When Ce₄Te₃S₄ (No. 12) is calculated with r2SCAN+rVV10, the nearest neighbours (Ce–S) is 2.80 Å, the nearest neighbours (Te–Te) is 2.80 Å and the nearest neighbours (Ce–Te) is 3.22 Å.

When LaPd₅Ag₂ intermetallic (No. 139) is calculated with DFT-r2SCAN, the nearest neighbours (Pd–Ag) is 2.80 Å, the nearest neighbours (La–Pd) is 2.93 Å and the nearest neighbours (Pd–Pd) is 2.93 Å.

When C₁₂H₁₂Dy₂N₂O₁₆ (No. 2) is calculated with r2SCAN+rVV10, the nearest neighbours (H–O) is 0.97 Å, the nearest neighbours (H–C) is 1.09 Å, the nearest neighbours (C–O) is 1.25 Å, the nearest neighbours (N–C) is 1.33 Å and the nearest neighbours (Dy–O) is 2.24 Å.

We ran DFT-r2SCAN on Zn₃Al₅ intermetallic (No. 2) and found that its nearest neighbours (Zn–Zn) is 2.59 Å and its nearest neighbours (Zn–Al) is 2.60 Å.

When the radium osmium oxide Ra₃OsO₇ (No. 127) is calculated with DFT-r2SCAN, the nearest neighbours (Os–O) is 1.85 Å and the nearest neighbours (Ra–O) is 2.77 Å.

We ran DFT-r2SCAN on the lanthanum rhodium fluoride LaRhF₇ (No. 14) and found that its nearest neighbours (Rh–F) is 1.89 Å and its nearest neighbours (La–F) is 2.30 Å.

We ran r2SCAN+rVV10 on HBO2 (P21/c) and found that its nearest neighbours (H–O) is 0.99 Å and its nearest neighbours (B–O) is 1.35 Å.

When Co₃PdPt₁₂ intermetallic (No. 123) is calculated with DFT-r2SCAN, the nearest neighbours (Co–Pt) is 2.71 Å, the nearest neighbours (Pt–Pt) is 2.72 Å and the nearest neighbours (Pd–Pt) is 2.74 Å.

When the aluminum vanadium chloride AlVCl₆ (No. 15) is calculated with r2SCAN+U+rVV10, the nearest neighbours (Al–Cl) is 2.32 Å and the nearest neighbours (V–Cl) is 2.36 Å.

When C6H8N12Zn (P-1) is calculated with r2SCAN+rVV10, the nearest neighbours (C–H) is 1.08 Å, the nearest neighbours (N–N) is 1.15 Å, the nearest neighbours (C–N) is 1.32 Å and the nearest neighbours (Zn–N) is 1.99 Å.

When the rubidium yttrium gallium bromide Rb₂YGaBr₆ (No. 14) is calculated with r2SCAN+rVV10, the nearest neighbours (Y–Br) is 2.78 Å, the nearest neighbours (Ga–Br) is 3.02 Å and the nearest neighbours (Rb–Br) is 3.40 Å.

We ran r2SCAN+rVV10 on C₂H₇N₉O₃ (No. 2) and found that its nearest neighbours (H–O) is 0.98 Å, its nearest neighbours (H–N) is 1.03 Å, its nearest neighbours (O–N) is 1.28 Å, its nearest neighbours (N–N) is 1.29 Å and its nearest neighbours (C–N) is 1.33 Å.

When Sr2Pd6AuSb (C2/m) is calculated with DFT-r2SCAN, the nearest neighbours (Pd–Sb) is 2.58 Å, the nearest neighbours (Pd–Au) is 2.71 Å and the nearest neighbours (Sr–Pd) is 3.24 Å.

When Sc3PS2 (Immm) is calculated with DFT-r2SCAN, the nearest neighbours (Sc–P) is 2.58 Å and the nearest neighbours (Sc–S) is 2.62 Å.

We ran r2SCAN+rVV10 on Hg6TiAs4Cl7 (Pa-3) and found that its nearest neighbours (As–As) is 2.41 Å, its nearest neighbours (Ti–Cl) is 2.43 Å, its nearest neighbours (Hg–As) is 2.50 Å and its nearest neighbours (As–Cl) is 3.16 Å.

When the palladium bismuth telluride Pd₆Bi₂Te (No. 71) is calculated with DFT-r2SCAN, the nearest neighbours (Pd–Te) is 2.72 Å and the nearest neighbours (Pd–Bi) is 2.75 Å.

When Ca₂MgIn₉ intermetallic (No. 123) is calculated with DFT-r2SCAN, the nearest neighbours (In–In) is 3.20 Å, the nearest neighbours (Mg–In) is 3.20 Å and the nearest neighbours (Ca–In) is 3.30 Å.

When MoCo₃Ni₄ intermetallic (No. 139) is calculated with DFT-r2SCAN, the nearest neighbours (Co–Co) is 2.46 Å, the nearest neighbours (Mo–Co) is 2.46 Å and the nearest neighbours (Ni–Ni) is 2.46 Å.

When C₃₆H₂₂F₁₀ (No. 2) is calculated with r2SCAN+rVV10, the nearest neighbours (C–H) is 1.08 Å, the nearest neighbours (C–F) is 1.33 Å and the nearest neighbours (C–C) is 1.36 Å.

When the calcium rhodium platinum germanide CaRhPtGe₂ (No. 119) is calculated with DFT-r2SCAN, the nearest neighbours (Pt–Ge) is 2.48 Å, the nearest neighbours (Rh–Ge) is 2.48 Å and the nearest neighbours (Ca–Ge) is 3.20 Å.

We ran DFT-r2SCAN on Sr₂Pt₄Ga₃Al intermetallic (No. 115) and found that its nearest neighbours (Pt–Al) is 2.55 Å, its nearest neighbours (Pt–Ga) is 2.55 Å and its nearest neighbours (Sr–Ga) is 3.27 Å.

When the magnesium cobalt silicide MgCoSi (No. 62) is calculated with DFT-r2SCAN, the nearest neighbours (Co–Si) is 2.28 Å and the nearest neighbours (Mg–Co) is 2.65 Å.

We ran r2SCAN+U on Rb3Pb2NiF9 (P-3m1) and found that its nearest neighbours (Ni–F) is 2.01 Å, its nearest neighbours (Pb–F) is 2.37 Å and its nearest neighbours (Rb–F) is 3.19 Å.

When MgNbF6 (C2/m) is calculated with DFT-r2SCAN, the nearest neighbours (Mg–F) is 1.97 Å and the nearest neighbours (Nb–F) is 1.97 Å.